DFT results

Within PET-MAD-S 1.6 (machine-learned potential), Ca₂Ga₄SnGe in #65 is found to have an energy of mixing from CaGa2Sn and CaGa2Ge in the P4/mmm structure of 5.411 meV/atom.